Simulation summary

HSE06 ΔSCF on r2SCAN geometries predicts that a Ga atom (neighbours O at 1.80, 1.81, 1.87 and 1.94 Å; nearest metal Zn at 2.84 Å) in amorphous InGaZnO4 of low density (5.24 g/cm³) (defect-free, quenched sample 1) (remark: not checked against measurements; a learned potential made the glass) has a Ga 2p chemical shift in binding energy, referenced to the average of all Ga sites in the defect-free film of 0.23 eV.

LAK ΔSCF on r2SCAN geometries predicts that a Ga atom (neighbours O at 1.84, 1.89 and 1.90 Å; H at 1.56 Å; nearest metal Ga at 3.03 Å; 1.56 Å from the defect) at an O vacancy holding one H (charge +1; as H on metal; the missing O was bonded to 3 Ga; nearest metals Ga at 1.9 Å, Ga at 2.2 Å, Ga at 2.3 Å, Ga at 3.3 Å and Ga at 3.7 Å) in non-crystalline Ga2O3 (remark: not checked against measurements; a learned potential made the glass; without the cell's charged background, about 0.2 eV higher per unit of positive charge) has a Ga 2p chemical shift in binding energy, referenced to the average of all Ga sites in the defect-free film of 0.29 eV.